When tetragonal ordered Mo0.75W0.25S3 in P4 is calculated with rVV10 (remark: doubtful: the cell and its end members may not have kept one structure), the energy of mixing from WS3 and MoS3 in the P4/ncc structure is 0.047 meV/atom.